DFT results

| Compound | Symmetry | System | measured | Method | Remark | Result |
|---|---|---|---|---|---|---|
| clausthalite (lead monoselenide) | - | uniaxial [001] strain of +3.6%, laterally clamped | unstrained PbSe (Fm-3m): hole mass 0.34 m_e (300 K) | PBEsol | doubtful: the gap is so narrow that the bands may be inverted | hole effective mass (harmonic mean over directions) 0.107 m0 |
| rock-salt ScS | Fm-3m | - | a = 5.19 Å (NaCl type, 298 K), density 3.66 g/cm³ (NaCl type, 298 K) | PBEsol | - | unit cell dimension a 5.146 Å; crystallographic density Dx 3.753 g/cc; ⟨dNN⟩ 2.573 Å; minimum first-shell distance around S 2.573 Å; longest center-to-vertex distance in the S coordination polyhedron 2.573 Å |
| BaCd3F8 | Pm-3m | - | - | LDA | - | E_form -2.7 eV atom⁻¹ |
| RhCuAl | F-43m | - | - | LDA | - | average volume per atom 14 Å^3/atom |
| GeS (germanium(II) sulfide) | R3m | - | GeS (amorphous): density 3.31 g/cm³ (freshly precipitated powder) | PBEsol | - | crystallographic density Dx 4.495 g/cc; ⟨dNN⟩ 2.552 Å; unit cell dimension a 3.759 Å; length of lattice vector c 9.482 Å; average S-site bond length (6 nearest neighbors) 2.691 Å |
| ordered Ga0.25Al0.75Sb | I-42m | - | - | WC | - | conduction-band effective mass 0.14 m0 |
| HfNbC2 | I4_1/amd | - | - | r2SCAN | - | softest optical mode frequency at q = 0 (negative if unstable) 171.9 1/cm |
| VPdSi | P4/nmm | - | - | MACE-MPA-0 (machine-learned potential) | doubtful: the cell is unstable against strain in DFT | C44 67.23 GPa; Hill-averaged Poisson ratio 0.366 |